DFT results

Calculations on BaSrHfS4 in Cmcm, no. 63 with r2SCAN meta-GGA yield a total-energy difference E − E(ordered I4mm) of 0.848 meV atom⁻¹.